{"compound": "RhZrSr", "space_group": "No. 129", "method": "DFT (r2SCAN)", "electrons per atom (filled shells, Zr 4d)": 3.1, "band centre from the Fermi level (filled shells, Zr 4d) [eV]": -2.19, "electrons per atom (filled shells, Rh 4d)": 8.5, "band centre from the Fermi level (filled shells, Rh 4d) [eV]": -2.78}
{"compound": "Ru2Sr2Ge2C", "space_group": "No. 12", "method": "DFT (r2SCAN)", "electrons per atom (filled shells, Ru 4d)": 7.4, "band centre from the Fermi level (filled shells, Ru 4d) [eV]": -2.82, "electrons per atom (filled shells, Ge 4s)": 1.6, "band centre from the Fermi level (filled shells, Ge 4s) [eV]": -8.73, "electrons per atom (filled shells, Ge 4p)": 3.1, "band centre from the Fermi level (filled shells, Ge 4p) [eV]": -2.68}
{"compound": "Rh2BaAsP", "space_group": "No. 63", "method": "DFT (r2SCAN)", "electrons per atom (filled shells, As 4p)": 3.9, "band centre from the Fermi level (filled shells, As 4p) [eV]": -4.06, "electrons per atom (filled shells, P 3p)": 3.7, "band centre from the Fermi level (filled shells, P 3p) [eV]": -4.67}
{"compound": "Zn3V2Nb4C3", "space_group": "No. 15", "method": "DFT (r2SCAN)", "electrons per atom (filled shells, Nb 4d)": 4.3, "band centre from the Fermi level (filled shells, Nb 4d) [eV]": -2.92, "electrons per atom (filled shells, V 3d)": 3.9, "band centre from the Fermi level (filled shells, V 3d) [eV]": -2.24, "electrons per atom (filled shells, Zn 3d)": 9.9, "band centre from the Fermi level (filled shells, Zn 3d) [eV]": -6.99}